ωB97X-D3(BJ) run on gaseous MoH(CO)2⁺, triplet, cation of: dicarbonylhydridomolybdenum (remark: a ground state's spin is unsure) finished: zero-point energy = 0.611 eV, harmonic wavenumber of the lowest-frequency vibration = 97 cm^-1, highest harmonic frequency = 2238 cm^-1
ωB97X-D3(BJ) run on gaseous Ir(MeCp)(chd), name: (1,3-cyclohexadiene)(methylcyclopentadienyl)iridium finished: zero-point energy = 6.526 eV
ωB97X-D3(BJ) run on gaseous MoCpCl2, name: dichloro(cyclopentadienyl)molybdenum finished: zero-point energy = 2.386 eV
ωB97X-D3(BJ) run on gaseous i-Si4H10, name: isotetrasilane finished: zero-point energy = 2.306 eV